DFT results

crystal; symmetry; method; mean distance from Zr to its 6 nearest neighbours [Å]
Sr2Zr3O8; C2/m; HSE06; 2.110